First-principles data

[DFT (PBEsol)] KLaSn2O6 (space group Pmm2): volume = 14 Å³/atom
[DFT (PBEsol)] Zn3Sb2 (space group P42/nmc): volume = 24 Å³/atom
[GFN1-xTB (tight binding)] Bi5AsSe4Te5 (space group #156): volume = 27 Å³/atom
[DFT (PBE)] BAl2NP2 (space group #156): volume = 14 Å³/atom